V_O in amorphous In-Ga-O (In:Ga = 2:1 at. ratio), 180-atom model no. 8, E_F = E_CBM, chemical potential from ½O2 by HSE06 (relaxed in HSE06) (remark: a learned potential made the glass; not checked against measurements; the highest saddle's energy is only estimated) → E_f + E_m (lowest formation energy, long-range migration barrier), q = +2 2.32 eV
H interstitial in amorphous In-Ga-O (In:Ga = 3:1), 180-atom model no. 8, E_F = E_CBM, chemical potential from ½H2 by DD-PBE0 (remark: a learned potential made the glass; the activation energy is too high, to judge by measurements) → E_f + E_m (lowest formation energy, long-range migration barrier), q = +1 0.22 eV
an O vacancy in amorphous In-Zn oxide (In:Zn = 1:3), mean over samples, Fermi level at the conduction band minimum, against ½O2 by r2SCAN (remark: a learned potential made the glass; not checked against measurements) → E_f + E_m (lowest formation energy, long-range migration barrier), q = +2 2.79 eV
interstitial H in amorphous In-Ga-Zn oxide (In:Ga:Zn = 1:4:1), 174-atom sample no. 8, Fermi level at the conduction band minimum, against ½H2 by DD-PBE0 (remark: a learned potential made the glass; the activation energy is too high, to judge by measurements) → E_f + E_m (lowest formation energy, long-range migration barrier), q = +1 1.39 eV
H_i in a-In-Ga-Zn-O (In:Ga:Zn = 1:1:2), 162-atom model no. 4, E_F = E_CBM, chemical potential from ½H2 by DD-PBE0 (remark: a learned potential made the glass; the activation energy is too high, to judge by measurements) → E_f + E_m (lowest formation energy, long-range migration barrier), q = +1 0.68 eV
O-site vacancy in amorphous quaternary In–Ga–Zn–O, In:Ga:Zn = 2:1:1, 171-atom model no. 5, E_F = E_CBM, chemical potential from ½O2 by HSE06 (remark: a learned potential made the glass; not checked against measurements) → E_f + E_m (lowest formation energy, long-range migration barrier), q = +2 3.35 eV
V_O defect in amorphous InGaZnO4 with a low density of 5.24 g/cm³, 168-atom model no. 2, E_F = E_CBM, chemical potential from ½O2 by HSE06 (remark: a learned potential made the glass; not checked against measurements) → E_f + E_m (lowest formation energy, long-range migration barrier), q = +2 3.78 eV
an O vacancy in amorphous In-Ga-Zn oxide (In:Ga:Zn = 3:1:1), 168-atom sample no. 1, Fermi level at the conduction band minimum, against ½O2 by r2SCAN (remark: a learned potential made the glass; not checked against measurements) → E_f + E_m (lowest formation energy, long-range migration barrier), q = +2 2.90 eV
H interstitial in amorphous Ga-Zn-O (Ga:Zn = 1:5), averaged over samples, E_F at the CBM, relative to ½H2 by HSE06 (relaxed in HSE06) (remark: a learned potential made the glass; the activation energy is too high, to judge by measurements) → E_f + E_m (lowest formation energy, long-range migration barrier), q = +1 0.46 eV
H interstitial in amorphous In-Ga-O (In:Ga = 1:5), 180-atom model no. 4, E_F = E_CBM, chemical potential from ½H2 by r2SCAN (remark: a learned potential made the glass; the activation energy is too high, to judge by measurements) → E_f + E_m (lowest formation energy, long-range migration barrier), q = +1 0.70 eV
V_O in amorphous In-Zn-O (In:Zn = 1:1 at. ratio), 162-atom model no. 7, E_F = E_CBM, chemical potential from ½O2 by HSE06 (remark: a learned potential made the glass; not checked against measurements; corrected for the glass's own relaxation) → E_f + E_m (lowest formation energy, long-range migration barrier), q = +2 2.79 eV
H_i in a-In-Ga-Zn-O (In:Ga:Zn = 3:1:2), 168-atom model no. 2, E_F = E_CBM, chemical potential from ½H2 by HSE06 (remark: a learned potential made the glass; the activation energy is too high, to judge by measurements; the highest saddle's energy is only estimated) → E_f + E_m (lowest formation energy, long-range migration barrier), q = +1 0.02 eV